DFT results

[ωB97M-V//r2SCAN+rVV10] a-WO3 with 4.1 OH/nm² (W native oxide model), aniline adsorbed, surface cell area 1.46 nm² (remark: not checked against measurements; one patch of a glass that a learned potential made): molecular adsorption energy, E(surface + molecule) − E(surface) − E(molecule) = -1.07 eV
[r2SCAN on PBEsol geometries] Hf2Si (dihafnium silicide) (space group I4/mcm), randomly placed Si atoms on Hf sites, c = 6.2/100 per lattice site, or 9% relative to Hf sites only: N(E_F) = 0.37 states/(eV atom)
[r2SCAN+rVV10] Ir(111) with a quarter monolayer of O adsorbed at fcc hollows in a (2×2) pattern, O atom (bonded to 2 O) of intact adsorbed O3, coverage 0.98 × 10¹⁴ cm⁻² (remark: at best metastable, as a reacted form is lower): lower end of the O–O bond-length range = 1.38 Å, d_max(O–O) = 1.43 Å, height along the surface normal, measured from the adsorbate-free slab's topmost heavy atom = 1.4 Å
[PBEsol] In at the Σ5 (210)[001] symmetric tilt grain boundary in fcc Cu, one solute atom per 0.86 nm² (remark: only its sign in r2SCAN was checked against measurements): solute-induced change in the work of separation per solute atom in the Rice-Wang model, lowest-energy site on either fracture surface (negative = embrittling) = -0.48 eV
[PBE0-D3(BJ)] gaseous TaO(NEt2)3: distance from the central Ta to the ligand O atom = 1.725 Å, shortest Ta–N bond distance between the central atom and a ligand = 1.983 Å, longest Ta-N bond length, centre to ligand = 1.994 Å, intrinsic atomic orbital charge on the central Ta = 1.52 e, net Bader charge on the Ta center = 2.63 e
[binary-encounter-Bethe (BEB) theory on Hartree-Fock orbitals with an ωB97M-V threshold] gaseous TiPhCl3, name: trichloro(phenyl)titanium (remark: not checked against measurements; Hartree-Fock's electronic state may differ from DFT's): total ionisation cross section σ_ion for 10 eV electrons = 0.163 Å², total ionisation cross section σ_ion for 12 eV electrons = 0.828 Å², total ionisation cross section σ_ion for 15 eV electrons = 2.95 Å², total ionisation cross section σ_ion for 20 eV electrons = 8.34 Å², total ionisation cross section σ_ion for 30 eV electrons = 15.9 Å², total ionisation cross section σ_ion for 50 eV electrons = 22.3 Å²
[r2SCAN+rVV10] layered hexagonal GaN alloyed with In (33.3% of the cation sublattice), flat layers imposed, epitaxial constraint: wurtzite-phase (0001), biaxial strain +3%, single quasirandom configuration, Ga32In16N48: effective coordination number of gallium = 3.3, average first-shell bond length of Ga = 1.921 Å, effective coordination number of indium = 4.0, average first-shell bond length of In = 2.133 Å, effective coordination number of nitrogen = 3.2, average first-shell bond length of N = 1.966 Å
[transition-state theory on rev-vdW-DF2//r2SCAN+rVV10] OH-terminated amorphous HfO2 (6.7 OH nm⁻²), reaction O-H* + HfCl4 → O-HfCl3* + HCl at a full inhibitor layer of ethanethiol (bound by EtSH + OH* → C2H5S* + H2O; 3.3 per nm²), at a gas pressure of 10 Pa, in a 1.19 nm² simulation cell (remark: not checked against measurements; from a constrained structure, not a true saddle; one patch of a glass that a learned potential made; with estimated vibrations): k_B T² d ln k/dT for the reaction from the adsorbed state at 250 °C = 0.57 eV, decadic logarithm of the rate coefficient in s⁻¹ for reaction out of the adsorbed state at 250 °C = 7.6, log10 of the reactive uptake coefficient at 250 °C = -0.2